First-principles data

magnesium tungsten oxide in I41/amd
functional: PBE
hole mass (harmonic mean over directions): 3.220 m_e

Pb2ZnO3 in C2/m
functional: WC
remark: doubtful
hole mass (harmonic mean over directions): 1.070 m_e

PZT 50/50 in P4/mmm
functional: PBE
hole mass (harmonic mean over directions): 0.445 m_e

NiPS3 in C2/m, +0.5% biaxial strain in the (001) plane
functional: LDA
remark: doubtful: the gap is so narrow that the bands may be inverted
hole mass (harmonic mean over directions): 0.702 m_e